evGW0@r2SCAN predicts that the strontium zinc oxide Sr3ZnO4 (space group Amm2) has an onset of strong absorption (10 per μm) of 4.548 eV, a reflectance at 589 nm of 8.205 %, a refractive index at 589 nm of 1.803, an extinction coefficient at 589 nm of 0.000, a refractive index at 193 nm of 2.047 and an extinction coefficient at 193 nm of 0.317.
r2SCAN+D3(BJ) gives N (space group Immm) (at 3 GPa) an onset of strong absorption (10 per μm) of 7.909 eV, a reflectance at 589 nm of 4.605 %, a refractive index at 589 nm of 1.546, an extinction coefficient at 589 nm of 0.000, a refractive index at 193 nm of 1.759 and an extinction coefficient at 193 nm of 0.000. In experiments on N2 (solid) at ambient pressure, the refractive index is 1.22 (4 K).
HSE06+D3 predicts that β-GaSe (+0.5% uniaxial strain along [0001]) has an onset of strong absorption (10 per μm) of 3.623 eV, a reflectance at 589 nm of 21.77 %, a refractive index at 589 nm of 2.750, an extinction coefficient at 589 nm of 0.019, a refractive index at 193 nm of 2.035 and an extinction coefficient at 193 nm of 2.098. Measurements on unstrained GaSe (phase not stated) find a refractive index of 3 (at 514 nm, coarsely rounded value).
DFT-r2SCAN predicts that Al6NP4As (space group P3m1) (at 2 GPa) has an onset of strong absorption (10 per μm) of 3.765 eV, a reflectance at 589 nm of 24.82 %, a refractive index at 589 nm of 2.983, an extinction coefficient at 589 nm of 0.080, a refractive index at 193 nm of 1.916 and an extinction coefficient at 193 nm of 2.758.
DFT-HSE06 gives CsKSeF6 (space group P312) an onset of strong absorption (10 per μm) of 5.906 eV, a reflectance at 589 nm of 3.737 %, a refractive index at 589 nm of 1.479, an extinction coefficient at 589 nm of 0.000, a refractive index at 193 nm of 1.601 and an extinction coefficient at 193 nm of 1.607.
evGW0@r2SCAN predicts that the magnesium selenide MgSe (space group I-43m) has an onset of strong absorption (10 per μm) of 5.765 eV, a reflectance at 589 nm of 8.725 %, a refractive index at 589 nm of 1.838, an extinction coefficient at 589 nm of 0.000, a refractive index at 193 nm of 2.779 and an extinction coefficient at 193 nm of 0.418. Measurements on MgSe (phase not stated) find a refractive index of 2.42 (at 589 nm).
DFT-r2SCAN predicts that BeZn2Te3 (space group Cmc21) has an onset of strong absorption (10 per μm) of 3.242 eV, a reflectance at 589 nm of 25.29 %, a refractive index at 589 nm of 3.023, an extinction coefficient at 589 nm of 0.000, a refractive index at 193 nm of 1.540 and an extinction coefficient at 193 nm of 2.689.
DFT-PBEsol predicts that SrZrTeO6 (space group P312) (at 3 GPa) has an onset of strong absorption (10 per μm) of 3.950 eV, a reflectance at 589 nm of 12.33 %, a refractive index at 589 nm of 2.082, an extinction coefficient at 589 nm of 0.000, a refractive index at 193 nm of 2.205 and an extinction coefficient at 193 nm of 0.645.
DFT-PBEsol predicts that epsilon-FeSi (space group P213) (-3% biaxial strain in the (110) plane) has an onset of strong absorption (10 per μm) of 0.198 eV, a reflectance at 589 nm of 45.38 %, a refractive index at 589 nm of 3.658, an extinction coefficient at 589 nm of 2.257, a refractive index at 193 nm of 2.853 and an extinction coefficient at 193 nm of 2.382.
DFT-HSE06 predicts that Ga4AlP2As3 (space group Imm2) (-2.4% biaxial strain in the (010) plane) has an onset of strong absorption (10 per μm) of 3.046 eV, a reflectance at 589 nm of 28.72 %, a refractive index at 589 nm of 3.310, a refractive index at 193 nm of 1.953 and an extinction coefficient at 193 nm of 2.979.
DFT-r2SCAN predicts that Ga2PN (space group Amm2) has an onset of strong absorption (10 per μm) of 2.178 eV, a reflectance at 589 nm of 28.60 %, a refractive index at 589 nm of 3.234, an extinction coefficient at 589 nm of 0.438, a refractive index at 193 nm of 1.844 and an extinction coefficient at 193 nm of 2.145.
DFT-HSE06 gives the beryllium mercury sulfide BeHg3S4 (space group P-43m) an onset of strong absorption (10 per μm) of 2.938 eV, a reflectance at 589 nm of 20.25 %, a refractive index at 589 nm of 2.624, a refractive index at 193 nm of 2.612 and an extinction coefficient at 193 nm of 1.065.